| formula | space group | functional | remark | average volume per atom [Å^3/atom] |
|---|---|---|---|---|
| Nb4CrSi3 | I4/mcm | r2SCAN meta-GGA | - | 15 |
| Cs2KRbTe6 | Cm | PET-OMAD-S (machine-learned potential) | - | 40 |
| Ti5WMn4 | P4/mmm | DFT (PBEsol) | - | 13 |
| LaAu2ZnAl | F222 | optB88-vdW | doubtful: it relaxed to a cell whose proportions differ from the given one's by over 8% | 21 |
| Ni10Au2InCo3 | Pmmm | PET-OMat-S (machine-learned potential) | - | 12 |
| Zn6S5Se | C222 | SG4 | - | 20 |
| Ca2Y2Au3 | R-3m | PET-MAD-S 1.6 (machine-learned potential) | - | 26 |
| V3MoB4 | Pm | r2SCAN meta-GGA | - | 9 |
| SrMo3W3S8 | P1 | MACE-MPA-0 (machine-learned potential) | - | 19 |
| NpRh2Ge2 | I4/mmm | DFT (PBEsol) | - | 17 |
| Ag3Au3O4 | R-3m | MACE-MPA-0 (machine-learned potential) | - | 17 |
| MgIn2Se2Te2 | C2 | DFT (PBEsol) | - | 31 |
| In4AsPSb2 | I-4 | HSE06 hybrid DFT | - | 31 |
| Hf3NbPt4Ge4 | Pm | r2SCAN meta-GGA | - | 17 |
| Ge2ZrF8 | C2/m | r²SCAN+rVV10 | - | 15 |
| PbCuAsF | P4/nmm | PET-MAD-S 1.6 (machine-learned potential) | - | 18 |